SnS2 [P6222] | GLLB-SC | theoretical band gap 1.93 eV [observed: SnS2 (P-3m1): band gap 2.2 eV (n-type)]
MnCo6Ni5 [P3m1, #156] | DFT (r2SCAN) (remark: doubtful: it includes the strain energy of another functional's geometry) | energy of formation 0.01 eV per atom